First-principles data

orthorhombic Pb<sub>4</sub>S<sub>2</sub>TeSe (space group Fmm2, orthorhombic)
functional: DFT (PBEsol)
remark: doubtful: the gap is so narrow that the bands may be inverted
harmonic mean of the directional hole effective masses: 0.089 m₀

orthorhombic Cs<sub>2</sub>Ag<sub>2</sub>I<sub>3</sub>Cl<sub>3</sub> (space group Fmm2, orthorhombic)
functional: DFT (PBEsol)
remark: doubtful: the gap is so narrow that the bands may be inverted
harmonic mean of the directional hole effective masses: 0.250 m₀

rhombohedral Pb<sub>4</sub>SnSeTe<sub>4</sub> (space group R3m, rhombohedral)
functional: DFT (PBEsol)
remark: doubtful
harmonic mean of the directional hole effective masses: 0.085 m₀

Cd5SeTe4 (space group Cm)
functional: DFT (PBE)
harmonic mean of the directional hole effective masses: 0.142 m₀

cubic Ti<sub>4</sub>PdPt<sub>3</sub>Si<sub>4</sub> (space group P-43m, cubic)
functional: DFT (PBEsol)
remark: doubtful
harmonic mean of the directional hole effective masses: 0.801 m₀

orthorhombic Cs<sub>2</sub>SnCl<sub>3</sub>I<sub>3</sub> (space group Fmm2, orthorhombic)
functional: DFT-LDA
harmonic mean of the directional hole effective masses: 0.778 m₀

rhombohedral SbInSeTe<sub>2</sub> (space group R3m, rhombohedral), nanosheet, 1 layer thick
functional: PBE+D3(BJ)
harmonic mean of the directional hole effective masses: 0.229 m₀

monoclinic PdSeO<sub>3</sub> (space group P2<sub>1</sub>/m, monoclinic)
functional: GLLB-SC
harmonic mean of the directional hole effective masses: 2.394 m₀

orthorhombic Ba<sub>2</sub>BiSbO<sub>4</sub>Cl<sub>2</sub> (space group Amm2, orthorhombic)
functional: WC
remark: doubtful
harmonic mean of the directional hole effective masses: 3.579 m₀

trigonal Sn<sub>4</sub>SeS<sub>7</sub> (space group P3m1, trigonal)
functional: GLLB-SC
harmonic mean of the directional hole effective masses: 0.922 m₀

monoclinic TiPt<sub>2</sub>S<sub>2</sub>Se<sub>4</sub> (space group Cm, monoclinic), nanosheet, 1 layer thick
functional: r²SCAN+D3(BJ)
harmonic mean of the directional hole effective masses: 0.337 m₀

orthorhombic Na<sub>3</sub>SbSe<sub>2</sub>S<sub>2</sub> (space group Fmm2, orthorhombic)
functional: AM05
harmonic mean of the directional hole effective masses: 0.838 m₀

ScIn2Al3Mg3O12 (space group Cm)
functional: DFT-LDA
remark: doubtful
harmonic mean of the directional hole effective masses: 2.257 m₀

ScInGeSiO7 (space group P1)
functional: revPBE
harmonic mean of the directional hole effective masses: 2.304 m₀

monoclinic CsRbH<sub>4</sub>P<sub>2</sub>O<sub>8</sub> (space group Pm, monoclinic)
functional: DFT (PBEsol)
remark: doubtful
harmonic mean of the directional hole effective masses: 5.001 m₀

tetragonal Li<sub>4</sub>Cu<sub>3</sub>AgS<sub>4</sub> (space group I-42m, tetragonal)
functional: r2SCAN meta-GGA
harmonic mean of the directional hole effective masses: 0.403 m₀
maximum zone-centre phonon frequency ω<sub>max</sub> of the modelled cell: 444.7 cm^-1
ΔE<sub>mix</sub> vs. P42/mmc LiCuS and P42/mmc LiAgS: 4.68 meV atom⁻¹